Computed values

## zinc-blende ZnSe (space group F-43m), C on Zn's site, neutral
HSE06 results
remark: from a small supercell, whose images affect the defect strongly
direction-independent on-site spring constant k of carbon: 6.4 eV/Å²